Calculated properties

| compound | system | method | remark | relative reduction in κph (300 K) [%] | thermal resistivity increment ΔW (300 K) [m K/kW] |
|---|---|---|---|---|---|
| beta-carborundum | substitutional Er on the C site, charge +3, Er relaxed off the site, like an interstitial beside a vacancy, no free-carrier scattering, 1e20 defects/cm³ | r2SCAN + T-matrix and Boltzmann transport | this method missed its lab check on dopants that give free carriers; the defect's scattering is probably a little low; may not be converged in the phonon mesh | 76 | 6.4 |